Computed values

LDA on r2SCAN+rVV10 geometries gives a wurtzite-type Al₀.₆₇Sc₀.₃₃N(0001) capacitor with Ti-terminated TiN(111) electrodes at zero bias (8 cation planes thick, ordered alloy with zigzag chains of the rarer cation, rock-salt TiN strained to fit the film, abrupt single-domain model, with 1/3 H added for each outermost cation at its top interface) (remark: not checked against measurements; the electrode is strained by up to 5.6%; such voltages were far off in lab checks, mostly with the wrong sign) an internal bias voltage at zero displacement field (top minus bottom electron barrier height) of -0.10 V.
PBEsol on r2SCAN+rVV10 geometries predicts that a short-circuited metal-insulator-metal stack (metal: Mo(110), insulator: wurtzite Al₀.₆₇Sc₀.₃₃N(0001)) (8 cation planes thick, ordered alloy with zigzag chains of the rarer cation, bcc Mo strained to fit the film, single domain, with Si in place of all the outermost cations at its top interface) (remark: not checked against measurements; an interface reacted; such voltages were far off in lab checks, mostly with the wrong sign) has an internal bias voltage at zero displacement field (top minus bottom electron barrier height) of 0.18 V.
r2SCAN+rVV10 predicts that an orthorhombic (Pca2_1) Hf₀.₅Zr₀.₅O₂(001) ferroelectric capacitor with Mo(110) electrodes at zero bias (film 8 cation planes thick, ordered alloying, bcc Mo at the film's in-plane lattice constant, sharp monodomain, cubic fluorite reference for P, Nb monolayer substituting the top electrode's film-side first plane) (remark: not checked against measurements; such voltages were far off in lab checks, mostly with the wrong sign) has an internal bias voltage at zero displacement field (top minus bottom electron barrier height) of -0.46 V.